Task: estimate the PET-MAD-S 1.6 (machine-learned potential) result for Ti₃NbCN₃ (P4mm).
Answer: ΔE_f -1.6 eV per atom

Task: estimate the GGA-PBEsol result for LaPtGe₂Si (I4mm).
Answer: lowest Γ-point phonon frequency excluding acoustic modes (imaginary reported as negative) 89.68 cm^-1